First-principles data

| formula | system | method | remark | initial-state O 1s core-electron binding energy shift (ΔCEBE) induced by the defect on one atom lying 3.3 Å from its centre, the 3rd of 3 classes at that radius from highest to lowest value [eV] | initial-state O 1s core-electron binding energy shift (ΔCEBE) induced by the defect on one atom lying 3.3 Å from its centre, the 2nd of 3 classes at that radius from highest to lowest value [eV] | initial-state O 1s core-level shift (CLS) in binding energy due to the defect for a single atom at 3.3 Å from its centre (highest in value of 3 inequivalent sites there) [eV] | defect-induced O 1s XPS binding energy shift in the initial-state approximation, averaged over 2 atoms located 3.4 Å from the center of the defect [eV] | defect-induced initial-state O 1s core-level shift for one atom 3.5 Å from the defect center [eV] | defect-induced initial-state O 1s core-level shift for one atom 3.6 Å from the defect center [eV] |
|---|---|---|---|---|---|---|---|---|---|
| nitrided SiO$_{2}$/Si(001) | Si dangling bond (backed by three O) with added F (charge 0; 5.6 Å into the amorphous SiO2 from the interface; nearest its centre are F at 0.8 Å, Si at 0.8 Å and O at 2.0 Å) in a stack | PBEsol on HSE06 geometries | atoms' shifts narrowly missed their lab check; one small model of the interface | -0.21 | -0.10 | 0.04 | 0.05 | 0.01 | -0.05 |